Crystal, Symmetry, System, Functional, Remark, ¹³C Fermi contact term a [MHz], ¹³C anisotropic hyperfine parameter b (A∥ = a + 2b) [MHz]
C, Fd-3m, "Ge on C's site next to a vacancy of C, charge -1, spin 1/2, about C2h symmetry, nucleus: C with 4 C at 1.53 to 1.56 Å, 1.53 Å from the atom with the most spin, mean of 4 alike", r²SCAN on HSE06 geometries, in a test radical the isotropic part was over 25% off the all-electron value, -6.94, 0.53
3C-SiC, -, "defect pair of boron substituting for silicon and a carbon-on-silicon antisite, 3C polytype, charge 0, spin 1/2, about Cs symmetry, nucleus: C with 1 C at 1.57 Å and 2 Si at 1.91 Å, with the most spin", r²SCAN on HSE06 geometries, in a test radical the isotropic part was over 25% off the all-electron value, 152, 62.1